First-principles data

formula; symmetry; system; method; remark; ¹⁷O NQCC [MHz]; integrated spin magnetization in the atom's Voronoi volume [electrons]
monoclinic HfO2; P21/c; phosphorus replacing hafnium (P(Hf)), charge 0, spin 1/2, about C1 symmetry, nucleus: O with 3 Hf at 2.09 to 2.16 Å, 2.65 Å from the atom with the most spin; r2SCAN on HSE06 geometries; this charge is never the stable one; 0.81; 0.044
alpha-quartz SiO2; -; fluorine–hydrogen complex (F(i)–H(i)), charge -1, spin 1/2, about C1 symmetry, nucleus: O with 2 Si at 1.60 to 1.62 Å, 2.57 Å from the atom with the most spin, the lower in isotropic coupling's size of 2 such; r2SCAN on HSE06 geometries; this charge is never the stable one; -5.10; 0.013
α-Al2O3; -; carbon–nitrogen complex (C(Al)–N(O)), charge +1, spin 1/2, about C1 symmetry, nucleus: O with 4 Al at 1.84 to 2.03 Å, 2.79 Å from the atom with the most spin; r2SCAN on HSE06 geometries; this charge is never the stable one; 2.53; 0.023